Q: What does GW (G₀W₀@PBE) give for AlCu2InO4 in P-3m1 (-2.4% biaxial strain in the (0001) plane)?
A: The computed band gap is 1.68 eV.

Task: estimate the PBEsol result for PbCaTiSnO6 in F-43m (on the lattice of PbCaHfSnO6).
Answer: computed band gap 2.65 eV

Task: estimate the PBEsol result for orthorhombic AsF4In in #65.
Answer: computed band gap 0.84 eV

Q: What does HSE06@PBE give for rhombohedral Al3InO6 in #155 (R3 order with 38% unlike pairs)?
A: The computed band gap is 5.17 eV.

Task: estimate the r2SCAN result for rhombohedral PbSe2Zn in #166 (-1.2% biaxial strain in the (0001) plane).
Answer: computed band gap 0.00 eV

Q: What does HSE06+D3(BJ)-ATM give for orthorhombic F3La in #62?
A: The computed band gap is 9.65 eV.
Experiment gives F3La (P-3c1) a band gap of 9.7 eV.

Task: estimate the GFN1-xTB (tight binding) result for 39R-CSi in #160.
Answer: computed band gap 2.20 eV
Experiment gives CSi (phase not stated) a band gap of 2.99 eV (indirect).

Q: What does HSE06@PBE give for monoclinic GeO2Sn in #11?
A: The computed band gap is 1.14 eV.

Q: What does PBE+D3(BJ) give for NaPbAs in P4/nmm?
A: The computed band gap is 0.00 eV.

Q: What does PBE give for orthorhombic B3Ga2P5 in #44 (+2.4% uniaxial strain along [001], other dimensions held)?
A: The computed band gap is 0.25 eV.

Q: What does PBEsol give for tetragonal Co2Fe5MnNi2 in #123?
A: The computed band gap is 0.00 eV.

Q: What does LDA give for 3R-MoS2 (at 0.5 GPa)?
A: The computed band gap is 0.64 eV.

Q: What does PBEsol+D3(BJ) give for monoclinic Ag3Cu5O4 in #5?
A: The computed band gap is 0.30 eV.

Q: What does PBE+D3(BJ) give for trigonal Al3As2B3N4 in #156 (at 1.5 GPa)?
A: The computed band gap is 0.00 eV.

Q: What does PBEsol give for orthorhombic O8SiSn3 in #71 (Imm2 order)?
A: The computed band gap is 1.50 eV.

Q: What does HSE06 give for rhombohedral Mg2O6SiTi in #146?
A: The computed band gap is 5.20 eV.